DFT results

Formula, Space group, Method, net magnetic moment μ [μB per atom]
Pb2La2O7, #227, DFT (r2SCAN), 0.0
ScHf2NbN4, Cmmm, DFT (r2SCAN), 0.0
InBi, P-6m2, DFT-PBEsol, 0.0
MgVO3, R3c, DFT (r2SCAN), 0.2
Hf4Ni4Ga2SbAs, C2, DFT (r2SCAN), 0.0
AlV2O4, #141, r2SCAN+U, 0.0
MnRh2O4, #10, r2SCAN+U, 0.0
Sr2Pd2Al, Immm, DFT (r2SCAN), 0.0
TiMoC2, #194, DFT (r2SCAN), 0.0
Y2Rh2Sn, P4/mbm, DFT (r2SCAN), 0.0
Ag2GeS3, #36, DFT (r2SCAN), 0.0
CaY3O2N2, C2/m, DFT (r2SCAN), 0.0
NiSc6N4, #139, DFT (r2SCAN), 0.0
Y2BiThO4, #123, DFT (r2SCAN), 0.0
Hg5SeS4, #156, r2SCAN+rVV10, 0.0
Pt7I2Br12, Cmce, DFT (r2SCAN), 0.0